PBEsol predicts that PtLiAgSb in F-43m (on the lattice of PtPdAgSb) (remark: without LO-TO splitting) has a highest-frequency Γ mode without LO–TO splitting of 300 cm-1.
PBEsol+SOC gives AgAuZrMg in #216 an E_form of -0.44 eV per atom.
r²SCAN+D3(BJ)-ATM+SOC gives GaHg2AgTe4 in #121 (biaxial ε∥ = -1.2%, (001) plane) an E(ε) − E(0) of 1.235 meV/atom and an average in-plane stress (σxx + σyy)/2 (tensile > 0) of -0.515 GPa.
HISS predicts that Pt2VTa in #123 has a volume of 14.9 A^3/atom.
r2SCAN gives Y2O2Te in #139 (biaxial ε∥ = -1.6%, (110) plane) a lowest zone-center optical phonon frequency (negative if imaginary) of 67.99 cm-1, a mean κ_lat (T = 300 K) of 5.433 W/mK, a κ_lat ⊥ c at 300 K of 7.063 W/mK and an average lattice thermal conductivity of the isotopically pure crystal at 300 K of 5.469 W/mK.
PET-OMAD-S (machine-learned potential) gives LuYPAsO8 in #119 a bulk modulus B of 133 GPa.
HISS predicts that Al2PtSr in #166 has a volume of 23.0 A^3/atom.
LDA predicts that Rh4TiMg3 in #166 has a volume of 14.1 A^3/atom.
HSE06 predicts that TiNbN2 in #26 has a N(E) within ~0.2 eV of EF of 0.437 states/eV per atom.
PBEsol gives InCa2SbO6 in #12 (remark: without LO-TO splitting) a highest-frequency Γ mode without LO–TO splitting of 714 cm-1.
r2SCAN predicts that AgYLaSc in #99 (remark: doubtful: it relaxed to a cell whose proportions differ from the given one's by over 8%) has an E_form of -0.10 eV per atom.
HSE06 gives ordered Cd0.2Zn0.8S in #160 an E_form of -0.92 eV per atom.
PET-MAD-S 1.6 (machine-learned potential) predicts that Zr3TaCN3 in Amm2 has a G_VRH of 145.7 GPa, an E_VRH of 360.5 GPa, a polycrystalline Poisson's ratio ν (Hill average) of 0.237, a speed of sound (longitudinal, polycrystalline) of 6.929 km/s, a polycrystalline transverse sound velocity of 4.067 km/s and a θD from elastic constants of 586.5 K.
PET-MAD-S 1.6 (machine-learned potential) gives B6NP5 in #156 a bulk modulus B of 184 GPa.
r2SCAN predicts that ilmenite-type SnCaO3 (uniaxially strained by -3% along [11-20], zero transverse strain) has an E(ε) − E(0) of 9.752 meV/atom and a uniaxial normal stress (compression negative) of -7.859 GPa.
r2SCAN gives GaAgPdHf in #216 (same cell size and shape as HfPdCuGa) a N(E) within ~0.2 eV of EF of 0.309 states/eV per atom, an average vF of 5.850 10⁵ m/s, a directionally averaged bare plasma frequency of 4.310 eV and a ⟨ρλ⟩ (orientational average) of 16.20 10⁻¹⁶ Ω m².
r²SCAN+rVV10 predicts that Zr3TiS5Se3 in #156 (remark: without LO-TO splitting) has a highest-frequency Γ mode without LO–TO splitting of 354 cm-1.
PBEsol predicts that VAgO3 in #167 (same cell size and shape as AgTaO3) has an average nearest-neighbour interatomic distance of 2.083 Å and an avg. NN distance at the V site (6 neighbors) of 1.965 Å.
r2SCAN predicts that In5Ga2N7 in I-4m2 (remark: doubtful: the gap is so narrow that the bands may be inverted) has a conduction-band effective mass of 0.04 mₑ.
PBEsol predicts that BeZnSe2 in R3m has a volume of 19.6 A^3/atom.
r2SCAN predicts that MgSrCa2 in #65 has a theoretical energy gap of 0.00 eV.
PBEsol gives RuAgCu2 in Pmm2 an electrical resistivity at 300 K of 13.0 μΩ-cm.
PBEsol gives GaTiSi in #63 (+0.8% strain applied along the [010] axis) a theoretical energy gap of 0.00 eV.
PBEsol predicts that CuRhTe4 in #10 (-1.6% strain applied along the [100] axis) has a volume of 23.5 A^3/atom.